r2SCAN+rVV10 predicts that BaYTe2F (P4/mmm) has a square root of the c-axis mean-square displacement (MSD) of Ba at 298 K of 0.119 Å, an rms displacement of Ba perpendicular to c at 298 K of 0.153 Å, a square root of the c-axis mean-square displacement (MSD) of Y at 298 K of 0.079 Å, an rms displacement of Y perpendicular to c at 298 K of 0.091 Å, a square root of the c-axis mean-square displacement (MSD) of Te at 298 K of 0.141 Å and an rms displacement of Te perpendicular to c at 298 K of 0.109 Å.

DFT-r2SCAN gives monoclinic FeLa4OS6 (Cm) (at 600 kelvin) a median mean free path Λ of thermal energy carriers of 3.7 nm, a median group velocity vg of the heat carriers of 1.7 km/s and a median τph (heat carriers) of 2.2 ps.